Formula & Theory & Remark & Result \\
\hline
Ag/AlGaAs$_{2}$(110) & r2SCAN with HSE06 band edges & this method failed a lab check: a barrier's change between two contacts on one III–V crystal; this method failed a lab check: a barrier's change between two nitrides or other such compounds on Si or Ge & Schottky barrier to the conduction band 0.985 eV; Schottky barrier to the valence band 0.754 eV \\
TiSi2 on GaSb(001) & r2SCAN with HSE06 band edges & this method failed a lab check: a barrier's change between two contacts on one III–V crystal; this method failed a lab check: a barrier's change between two nitrides or other such compounds on Si or Ge & Schottky barrier to the conduction band 0.334 eV; Schottky barrier to the valence band 0.203 eV \\
P63/mmc TaS2(0001) on Pnma LaYO3(100) & r2SCAN+rVV10 with HSE06 band edges & this method failed a lab check: a barrier's change between two metals on one substrate & Schottky barrier to the conduction band 3.92 eV; Schottky barrier to the valence band 2.43 eV \\
hexagonal Ru(0001)/rhombohedral NaYS$_{2}$(0001) interface & r2SCAN+rVV10 with HSE06 band edges & this method failed a lab check: a barrier's change between two metals on one substrate & Schottky barrier to the conduction band 2.68 eV; Schottky barrier to the valence band 0.503 eV \\
monolayer GaS on NiAl(110) & r2SCAN+rVV10 with HSE06 band edges & this method failed a lab check: a barrier's change between two contacts, against spectra & Schottky barrier to the conduction band 1.10 eV; Schottky barrier to the valence band 2.17 eV \\
Zn(0001)/1L WSe$_{2}$ junction & r2SCAN+rVV10 with HSE06 band edges & this method failed a lab check: a barrier's change between two contacts, against spectra & Schottky barrier to the conduction band 0.767 eV; Schottky barrier to the valence band 0.982 eV \\
AlF$_{3}$(01$\bar{1}$2)/NiAl(110) interface & r2SCAN+rVV10 with HSE06 band edges & - & Schottky barrier to the conduction band 2.06 eV \\
cubic CoSi$_{2}$(111)/cubic RbAu(110) interface & r2SCAN+rVV10 with HSE06 band edges & this method failed a lab check: a barrier's change between two metals on one substrate & Schottky barrier to the conduction band 0.129 eV; Schottky barrier to the valence band 0.0508 eV \\
P63/mmc Er(0001) on P63/mmc WS2(0001) & r2SCAN+rVV10 with HSE06 band edges & this method failed a lab check: a barrier's change between two metals on one substrate; 4f levels left out & Schottky barrier to the conduction band 0.548 eV; Schottky barrier to the valence band 0.956 eV \\
cubic Al(100)/tetragonal Cu$_{2}$HgSiTe$_{4}$(001) interface & r2SCAN+rVV10 with HSE06 band edges & this method failed a lab check: a barrier's change between two metals on one substrate & Schottky barrier to the conduction band 0.0890 eV; Schottky barrier to the valence band 0.604 eV \\
cubic Ca(100)/tetragonal Ag$_{2}$ZnSnS$_{4}$(001) interface & r2SCAN+rVV10 with HSE06 band edges & this method failed a lab check: a barrier's change between two metals on one substrate & Schottky barrier to the conduction band -0.388 eV; Schottky barrier to the valence band 1.71 eV \\
cubic HoTe(100)/cubic Si(100) interface & r2SCAN+rVV10 with HSE06 band edges & this method failed a lab check: a barrier's change between two metals on one substrate; 4f levels left out & Schottky barrier to the conduction band 0.663 eV; Schottky barrier to the valence band 0.453 eV \\
cubic Pt(100)/orthorhombic RuAs$_{2}$(101) interface & r2SCAN+rVV10 with HSE06 band edges & this method failed a lab check: a barrier's change between two metals on one substrate & Schottky barrier to the conduction band 0.485 eV; Schottky barrier to the valence band 0.513 eV \\
orthorhombic NiB(010)/cubic Dy$_{2}$O$_{3}$(110) interface & r2SCAN+rVV10 with HSE06 band edges & this method failed a lab check: a barrier's change between two metals on one substrate; 4f levels left out & Schottky barrier to the conduction band 2.69 eV; Schottky barrier to the valence band 2.80 eV \\
I4/mmm Hf3Te2(001) on P-3c1 Mg4Nb2O9(0001) & r2SCAN+rVV10 with HSE06 band edges & this method failed a lab check: a barrier's change between two metals on one substrate & Schottky barrier to the conduction band 3.06 eV; Schottky barrier to the valence band 2.19 eV \\
orthorhombic PtSi(011)/tetragonal AgGaTe$_{2}$(110) interface & r2SCAN+rVV10 with HSE06 band edges & this method failed a lab check: a barrier's change between two metals on one substrate & Schottky barrier to the conduction band 0.520 eV; Schottky barrier to the valence band 0.538 eV \\
I4/mmm TiAl3(112) on R-3m KTbS2(10-14) & r2SCAN+rVV10 with HSE06 band edges & this method failed a lab check: a barrier's change between two metals on one substrate; 4f levels left out & Schottky barrier to the conduction band 0.659 eV; Schottky barrier to the valence band 2.48 eV \\
LaSi$_{2}$/GaP(001) & r2SCAN with HSE06 band edges & this method failed a lab check: a barrier's change between two contacts on one III–V crystal; this method failed a lab check: a barrier's change between two nitrides or other such compounds on Si or Ge & Schottky barrier to the conduction band 1.44 eV; Schottky barrier to the valence band 0.793 eV \\
tetragonal Ta$_{2}$Ni(211)/cubic RbCaF$_{3}$(100) interface & r2SCAN+rVV10 with HSE06 band edges & this method failed a lab check: a barrier's change between two metals on one substrate & Schottky barrier to the conduction band 2.22 eV; Schottky barrier to the valence band 6.49 eV \\
amorphous Ca0.6Zr0.4O1.02N0.25 on GaN & r2SCAN with hybrid band edges & a learned potential made the glass; this method failed a lab check: barrier for electrons & electron tunneling barrier 1.50 eV \\
cubic Al(100)/monoclinic SrGa$_{4}$O$_{7}$(110) interface & r2SCAN+rVV10 with HSE06 band edges & this method failed a lab check: a barrier's change between two metals on one substrate & Schottky barrier to the conduction band 0.364 eV; Schottky barrier to the valence band 4.01 eV \\
tetragonal TiAl(101)/monoclinic PbTi$_{3}$O$_{7}$(001) interface & r2SCAN+rVV10 with HSE06 band edges & this method failed a lab check: a barrier's change between two metals on one substrate & Schottky barrier to the conduction band 0.553 eV; Schottky barrier to the valence band 2.73 eV \\
amorphous Nb$_{0.7}$Si$_{0.3}$O$_{2.35}$/4H-SiC interface & r2SCAN with hybrid band edges & a learned potential made the glass; this method failed a lab check: barrier for electrons & electron tunneling barrier -0.00800 eV \\
C2/m NbTe2(20-1) on P63mc CdS(11-20) & r2SCAN+rVV10 with HSE06 band edges & this method failed a lab check: a barrier's change between two metals on one substrate & Schottky barrier to the conduction band 0.900 eV; Schottky barrier to the valence band 1.29 eV \\